Computed values

Compound, Symmetry, Case, experiment, Theory, Remark, Result
Sn₂SrBaS₆, Imm2, -, -, MACE-MPA-0 (machine-learned potential), -, enthalpy of formation -0.98 eV per atom
beta-quartz silicon dioxide, -, -, -, LDA, doubtful, harmonic average of the effective mass of holes over crystal directions 2.659 m₀
WSeTe, -, atomically thin sheet, -, GGA-PBE, -, enthalpy of formation -0.28 eV per atom
ordered Hf₀.₂₅Ti₀.₇₅N, C2/m, under biaxial strain of +2.4% in the (100) plane, -, LAK, -, "near-Fermi-level density of states (DOS, window half-width ≈ 0.4 eV) 0.396 states/eV per atom"
SnHfSe₄, P3̄m1, under biaxial strain of -1.6% in the (0001) plane, -, MACE-MPA-0+D3(BJ) (machine-learned potential), -, average volume per atom 24.5 Å^3/atom
NiPdCoMn, Pmm2, -, -, GGA-PBEsol, -, total magnetic moment per atom 1.57 μ_B/atom
ZnNiNb₆, Pm3̄, -, -, PET-OMat-S (machine-learned potential), -, enthalpy of formation -0.03 eV per atom
Sc₂YN₃, Immm, at a pressure of 8 GPa, -, r²SCAN, -, average volume per atom 12.1 Å^3/atom
SnNbC₂, R3m, -, -, GGA-PBEsol, -, "near-Fermi-level density of states (DOS, window half-width ≈ 0.2 eV) 0.377 states/eV per atom; mean magnitude of the group velocity on the Fermi surface 4.360 10⁵ m/s; direction-averaged ωp 3.821 eV; ħω_p,ab 3.392 eV; bare c-axis plasma frequency ωp,c 4.561 eV; direction-averaged resistivity scaling figure of merit (ρ0λ) 17.99 10⁻¹⁶ Ω m²"
SnTiSr₂O₆, Fm3̄m, -, -, GGA-PBE, doubtful, electron effective mass 3.06 m₀
Bi₂Te₂Se, R3̄m, -, band gap = 0.3 eV, LDA, -, computed Eg 0.00 eV
hexagonal close-packed iridium, -, under biaxial strain of +2% in the (0001) plane, "unstrained Ir (cubic, Fm-3m): density = 22.5 g/cm³", r²SCAN, -, lattice parameter along the a axis 2.790 Å; c-axis length 4.364 Å; theoretical density 21.69 g/cm^3; ⟨dNN⟩ 2.712 Å; smallest first-neighbour distance of iridium 2.712 Å; distance from iridium to the furthest atom in its first coordination sphere 2.790 Å